First-principles data

Q: What does PBE spin-spin tensor give for NV⁻ in strained 3C-SiC (back-site Sn, ε = (+0.5, +0.5, 0)%)?
A: The axial zero-field splitting (ZFS) constant D is 1473 MHz.